monoclinic Ca-Cd-Au-Zn compound Ca4Cd3AuZn8 (Cm, no. 8)
functional: DFT-PBEsol
mean distance from Au to its 9 nearest neighbours: 2.847 Å
mean distance from Cd to its 9 nearest neighbours: 2.909 Å